When the 119Sn Mössbauer spectrum of Sn6Pd6Ca5 [Im-3m] is calculated with r2SCAN, the Sn isomer shift δ (vs. CaSnO3 or SnO2) is 1.85 mm/s, the Sn quadrupole splitting is 0.08 mm/s, the zz component of the Sn electric-field-gradient tensor in its principal axis system is -0.91 ×10²¹ V/m² and the asymmetry parameter η of the Sn EFG tensor is 0.00.
When SrGaH4I [C2/m] is calculated with r2SCAN, the valence-band hole effective mass at an angle of 13° to a is 2.1 m₀, the m*_h,b is 3.8 m₀ and the valence-band hole effective mass at an angle of 13° to the reciprocal axis c* is 14 m₀.